At the r²SCAN with hybrid band edges level, an amorphous GeSiO₄/4H-SiC gate stack (remark: a learned potential made the glass) shows a valence band offset (barrier for holes from 4H-SiC into GeSiO₄) of 3.893 eV.
According to r²SCAN+rVV10, I4mm BaSrTi2O6(100) [perovskite (110)] on F-43m AlP(110) has a work of interfacial separation of 1.59 J m-2, a closest atomic contact across the interface of 1.82 Å and an interfacial dipole energy of -2.25 eV.
According to r²SCAN+rVV10, CoAl(110) in contact with Zr-ended orthorhombic perovskite-type SrZrO₃(101) has an interfacial distance of 1.34 Å.
At the r²SCAN+rVV10 level, C2/m CoGe(110) on R-3m Ge4As2Te7(0001) shows a closest atomic contact across the interface of 2.36 Å and an interfacial dipole energy of 0.26 eV.
According to a dielectric-dependent hybrid with spin–orbit coupling, the interface of SrTiO₃ with BaTiO₃, pseudomorphic on KTaO₃(001) (remark: this method failed a lab check: barrier for electrons) has an electron barrier from SrTiO₃ into BaTiO₃ of -0.165 eV.
At the r²SCAN with HSE06 band edges level, GaN(101̄0) covered by TaRu (remark: this method failed its lab check) shows an electron barrier height of 0.60 eV and a hole barrier height of 2.55 eV.
At the r²SCAN level, ZrSi on ZnTe(001) shows an interfacial energy per unit area (γ_int) of 0.81 J m-2.
At the r²SCAN+rVV10 level, trigonal Ta₂C(011̄1)/emplectite BiCuS₂(001) (remark: this method failed a lab check: work of separation) shows a work of interfacial separation of 2.44 J m-2.
According to r²SCAN+rVV10, B2 TbMg(110)/CsCl-type PrCd(110) has a work of interfacial separation of 2.12 J m-2, a closest atomic contact across the interface of 3.15 Å and a contact potential of 0.19 eV.
According to r²SCAN+rVV10, orthorhombic RbO(001)/orthorhombic In₄Se₃(010) has a work of interfacial separation of 0.27 J m-2, a closest atomic contact across the interface of 3.59 Å and an interfacial dipole energy of -2.65 eV.
At the r²SCAN level, Sn_Ge or Sn_Si at the Ge/Si₀.₂₅Ge₀.₇₅(001) heterointerface (1.59 x 10^14 cm^-2) (remark: the alloy is an ordered stand-in) shows an energy at the Ge site in bulk Si₀.₂₅Ge₀.₇₅ relative to the main interface site of 0.02 eV, an energy at the Si site in bulk Si₀.₂₅Ge₀.₇₅ relative to the main interface site of 0.02 eV, an energy at the Si site in the sixth atomic layer of Si₀.₂₅Ge₀.₇₅ relative to the main interface site of 0.02 eV, an E_rel (replacing Ge, Si₀.₂₅Ge₀.₇₅ atomic layer 3, ref. main interface site) of 0.01 eV, an energy for Ge-site substitution in the second Si₀.₂₅Ge₀.₇₅ atomic layer with respect to the main interfacial site of 0.01 eV and an energy on the Ge site in the first atomic layer of Si₀.₂₅Ge₀.₇₅ relative to the main interface site of 0.03 eV.
According to r²SCAN+rVV10, Pd(111) in contact with SiO₂(110) (rutile type) has an interfacial distance of 1.95 Å.
At the r²SCAN+rVV10 level, orthorhombic GeAsSe(001)/ferroelectric orthorhombic ZrO₂(100) shows a work of interfacial separation of 0.48 J m-2, a closest atomic contact across the interface of 2.95 Å and an interfacial dipole energy of -0.81 eV.
At the r²SCAN with HSE06 band edges level, a film of crystalline Hf₃ScN₄ on amorphous HfO₂ (remark: a learned potential made the glass; doubtful) shows a hole barrier height of 4.57 eV.
At the HSE06 with spin–orbit coupling level, the interface of In₀.₃₇₅Al₀.₁₂₅Ga₀.₅As₀.₉₃₇₅Sb₀.₀₆₂₅ with AlAs₀.₈₇₅Sb₀.₁₂₅, pseudomorphic on InP(001) shows an electron barrier from In₀.₃₇₅Al₀.₁₂₅Ga₀.₅As₀.₉₃₇₅Sb₀.₀₆₂₅ into AlAs₀.₈₇₅Sb₀.₁₂₅ of 0.484 eV, a hole barrier from In₀.₃₇₅Al₀.₁₂₅Ga₀.₅As₀.₉₃₇₅Sb₀.₀₆₂₅ into AlAs₀.₈₇₅Sb₀.₁₂₅ of 0.279 eV, a theoretical energy gap of In₀.₃₇₅Al₀.₁₂₅Ga₀.₅As₀.₉₃₇₅Sb₀.₀₆₂₅ of 0.774 eV and a theoretical energy gap of AlAs₀.₈₇₅Sb₀.₁₂₅ of 1.537 eV.
At the r²SCAN+rVV10 with HSE06 band edges level, a cubic CoGa(110)/ferroelectric orthorhombic HfO₂(110) Schottky contact (remark: this method failed a lab check: a barrier's change between two metals on one substrate) shows an electron barrier height of 2.58 eV and a hole barrier height of 3.46 eV.
At the r²SCAN+rVV10 level, cubic Ni₃Ge(110)/cubic ScPdSb(110) shows a closest atomic contact across the interface of 2.45 Å and an interfacial dipole energy of 0.06 eV.
At the r²SCAN+rVV10 level, C49 ZrSi₂(001)/rhombohedral LiNbO₃(112̄0) shows a closest atomic contact across the interface of 1.70 Å.
At the r²SCAN level, a film of Re₃Y on amorphous HfO₂ (remark: a learned potential made the glass; this method failed a lab check: effective work function on HfO₂) shows a WF_eff of 3.502 eV.
At the r²SCAN+rVV10 with dielectric-dependent hybrid r²SCAN band edges level, F-43m GaP(110) on I-42d CuGaS2(110) (remark: this method missed its lab check) shows an electron barrier from CuGaS₂ into GaP of 0.19 eV.
At the r²SCAN+rVV10 level, β-Ta₂N(0001)/tetragonal CaHCl(001) shows a closest atomic contact across the interface of 2.61 Å and an interfacial dipole energy of 1.19 eV.
According to r²SCAN+rVV10, orthorhombic TiGe₂(111)/cubic Mg₂Sn(110) has a closest atomic contact across the interface of 2.63 Å and an interfacial dipole energy of 0.41 eV.
According to r²SCAN+rVV10, hexagonal MoS₂(0001)/PbFCl-type LaSF(001) has a work of interfacial separation of 0.30 J m-2, a closest atomic contact across the interface of 3.45 Å and an interfacial dipole energy of -0.09 eV.
According to r²SCAN, F interstitial at the NiSi(100)/Si(111) interface (0.65 x 10^14 cm^-2) (remark: another sort of site lies lower; an idealized interface; this method failed its lab check) has a Δφ_Bn, doped minus clean interface of 0.04 eV.
According to r²SCAN+rVV10, Fm-3m ScAs(100) on I41/amd Mg2NF(001) (remark: this method failed a lab check: work of separation) has a work of interfacial separation of 0.64 J m-2.
At the r²SCAN+rVV10 level, the single-layer TiS₃/Fe(110) interface (remark: the sheet didn't stay whole) shows an unrelaxed work of separation W_sep of 2.860 J m-2, an interlayer distance of 1.946 Å, a WF of the contact of 5.058 eV and a shift of the vacuum level caused by the 2D overlayer of -0.135 eV.
At the r²SCAN+rVV10 with HSE06 band edges level, Au(111) in contact with B-type pentoxide-type Ta₂O₅(111) shows an electron barrier height of 1.72 eV. Experimentally, Au on Ta2O5 has a Schottky barrier for electrons of 1.6 eV (film, 298 K, gas-anodized oxide, Schottky emission).
At the r²SCAN+rVV10 with HSE06 band edges level, the single-layer MoS₂/Ni(100) interface (remark: this method failed a lab check: a barrier's change between two contacts, against spectra) shows an electron barrier height of 0.806 eV and a hole barrier height of 1.271 eV.
At the r²SCAN level, diamond(110) covered by TaRu shows an interfacial energy per unit area (γ_int) of 2.19 J m-2.
According to r²SCAN, CdZnTe₂(001) covered by NiSi₂ has an interfacial energy per unit area (γ_int) of 0.95 J m-2.
At the r²SCAN+rVV10 with HSE06 band edges level, the hexagonal PbI₂(0001) [4H polytype]/tetragonal MnO₂(101) interface shows a hole barrier from PbI₂ into MnO₂ of 1.16 eV.
At the r²SCAN+rVV10 level, P63mc ZnS(10-10) [4H polytype] on I-42m Ag2ZnSnS4(110) shows a work of interfacial separation of 0.48 J m-2, a closest atomic contact across the interface of 2.28 Å and an interfacial dipole energy of -0.22 eV.